formula	symmetry	system	method	remark	result
Zr2Y2N3	P-1	neutral nitrogen vacancy (next to 3 Y and 3 Zr), 35-atom simulation cell, with respect to the elemental phases	DFT-HSE06	doubtful: it includes the strain energy of another functional's geometry	formation energy E_f 4.23 eV
Cu2Ba2O3	C2/m	-	r2SCAN+D4	-	mean atomic volume 20.9 Å³ per atom